Simulation summary

bulk solid phase of ZrF4 in C2/c, etch reaction ZrF4(s) + NH3(g) → ZrF3(NH2)(g) + HF(g) by r2SCAN+rVV10 → overall ΔE per removed atom 3.85 eV
reaction Al(Me-amd)Cl2* → Al(Me-amd)Cl* + Cl* on Al-terminated θ-CuAl2(001), Me-amd: N,N'-dimethylacetamidinate by optB88-vdW//rev-vdW-DF2 (remark: this method puts whole depositions too far uphill) → surface reaction energy ΔE, each adsorbate in its own cell -0.06 eV
amorphous In-Ga-Zn oxide (In:Ga:Zn = 3:2:1), O atom (neighbours In at 2.16 Å (which has 5 O), In at 2.17 Å (6 O), In at 2.28 Å (4 O), In at 2.59 Å (5 O); 3.4 Å from the defect) at an O vacancy (charge 0; the missing O was bonded to 2 In and 2 Ga; nearest metals In at 2.1 Å, In at 2.1 Å, Ga at 2.1 Å, Ga at 2.4 Å and In at 3.5 Å) by LAK on r2SCAN geometries (remark: such values missed their lab check; a learned potential made the glass) → ¹⁷O NMR quadrupolar coupling parameter C_Q 3.55 MHz, EFG asymmetry parameter η 0.32
alpha-quartz SiO2, pair made of an Al substitutional on Si and a vacant O site (AlSi–VO), charge 0, spin 1/2, about C1 symmetry, nucleus: O with 1 Si at 1.60 Å and 1 Al at 1.68 Å, 3.35 Å from the atom with the most spin by HSE06 (remark: this charge is never the stable one) → smallest-magnitude principal value of the ¹⁷O hyperfine tensor -17.7 MHz, ¹⁷O principal hyperfine coupling constant (middle by magnitude) -17.8 MHz, ¹⁷O HFC principal value Aii (greatest in magnitude) -32.6 MHz, core spin-polarisation contribution to A_iso(¹⁷O) 3.53 MHz
wurtzite GaN doped with 4.17% Er on the cation sites, no applied stress, one quasirandom Ga46Er2N48 supercell, lowest-energy route found for polarity inversion of 48 f.u., path unconstrained by LDA (remark: not checked against measurements) → polarization switching barrier 114.2 meV per formula unit
extra gallium atom in amorphous hydrogenated silicon carbide (a-SiC:H) with H content of 42%, q = 0, mean over supercells by r²SCAN (remark: the glass is a bond-switching model; charge or spin leaves the guest in some cells) → net spin moment at the transition state of migration 1 μB, nearest-neighbour distance of Ga at the migration saddle point 1.95 Å, elastic strain energy of the glass network at the migration transition state 3.06 eV
H-precovered Si0.5Ge0.5(001)-(2×1), reaction site excepted, reaction Ge2H6(g) → GeH3* + GeH3* (dissociative adsorption) at the two atoms of one dimer (bare Si and bare Si), 2.46 nm² surface cell by transition-state theory on rev-vdW-DF2//r2SCAN+rVV10 (remark: r2SCAN+rVV10 missed its lab check on barriers; a lower path may exist; one random arrangement of the alloy) → log10 of the surface reaction rate constant in s⁻¹, starting from the adsorbed state, at 800 °C 9.4, log10 of the surface reaction rate constant in s⁻¹, starting from the adsorbed state, at 1000 °C 9.8
reaction Ti(C2H5)CpCl2* → TiCpCl2* + C2H5* on Al-terminated Al3Ti(110) by harmonic transition-state theory on r2SCAN+rVV10//rev-vdW-DF2 (remark: the same calculation in rev-vdW-DF2 missed its lab check on barriers; a bond is so stretched that an adsorbate may be little more than its pieces; may include the slab's own magnetism; the barrier may be far too high, as the path may not begin at the reactant's lowest pose) → base-10 logarithm of the forward reaction rate constant in s⁻¹ at 200 °C 4.4, base-10 logarithm of the forward reaction rate constant in s⁻¹ at 300 °C 5.9, base-10 logarithm of the forward reaction rate constant in s⁻¹ at 400 °C 6.9